Computed values

Crystal; Symmetry; System; Functional; Mean electron mass [m_e]
cubic double perovskite Ba2BiSbO6; -; -1.2% biaxial strain in the (001) plane; GLLB-SC; 0.36
O2 Sn1 Zn1; P4mm; -; r²SCAN+D3(BJ); 0.51